DFT results

(112̄0) YbAgBi surface (space group P6₃mc), 9.6 Å thick film; HSE06 hybrid DFT (remark: doubtful: it includes the strain energy of another functional's geometry); surface energy γ 0.67 J m-2
(100) InGa₄P₅ surface (space group I4̄m2), 5.9 Å thick film; r2SCAN meta-GGA; surface energy γ 0.92 J m-2
(001) Nb₂Ni₇ surface (space group C2/m), 11.7 Å thick film; rMS-RPBEl (remark: doubtful: it includes the strain energy of another functional's geometry); surface energy γ 2.48 J m-2
(100) BaPdSiGe₂ surface (space group I4mm), 6.8 Å thick film; MACE-MPA-0 (machine-learned potential); surface energy γ 0.61 J m-2
In2Sn7 (space group P-31m), (10-10) surface, 19.7 Å film; MACE-MPA-0 (machine-learned potential); surface energy γ 0.31 J m-2
MgHfAs2 (space group R-3m), (11-20) surface, 9.5 Å film; DFT (PBEsol); surface energy γ 1.25 J m-2
(110) WMnFeAl surface (space group F4̄3m), 8.2 Å thick film; DFT (PBEsol); surface energy γ 3.08 J m-2
(112̄0) C40 tantalum disilicide surface (space group P6₄22), 3.2 Å thick film; DFT (PBEsol); surface energy γ 2.33 J m-2
(112̄0) Ti₂In₂N surface (space group R3̄m), 6.2 Å thick film; r2SCAN meta-GGA; surface energy γ 1.32 J m-2
(100) In₄PAs₃ surface (space group Pmn2₁), 8.5 Å thick film; HSE06 hybrid DFT; surface energy γ 0.57 J m-2
(112̄0) Co₃NiCu₂ surface (space group P6̄m2), 7.4 Å thick film; HISS (remark: doubtful: it includes the strain energy of another functional's geometry); surface energy γ 0.96 J m-2
(001) Mn₂Fe surface (space group C2/c), 7.8 Å thick film; vdW-DF-cx (remark: doubtful: it includes the strain energy of another functional's geometry); surface energy γ 3.44 J m-2
(110) Ta₃Ru surface (space group Fm3̄m), 6.8 Å thick film; MACE-MPA-0 (machine-learned potential); surface energy γ 2.57 J m-2
(112̄0) AgInSn surface (space group R3m), 6.7 Å thick film; optB88-vdW (remark: doubtful: it includes the strain energy of another functional's geometry); surface energy γ 0.43 J m-2
(110) TiPdNiSn surface (space group F4̄3m), 6.6 Å thick film; r2SCAN-L (remark: doubtful: it includes the strain energy of another functional's geometry); surface energy γ 1.28 J m-2
(100) MgAg₂GeTe₄ surface (space group I4̄2m), 15.8 Å thick film; SevenNet-l3i5 (machine-learned potential); surface energy γ 0.29 J m-2